Computed values

corundum (Al2O3), Si-on-Al substitution paired with the H interstitial, charge +1, spin 1/2, about C1 symmetry, nucleus: Al with 6 O at 1.87 to 2.00 Å and 1 H at 1.91 Å, 1.91 Å from the atom with the most spin
functional: r²SCAN on HSE06 geometries
remark: this charge is never the stable one
²⁷Al quadrupolar coupling constant: -1.23 MHz
net unpaired spin inside the atomic Voronoi polyhedron: 0.004 electrons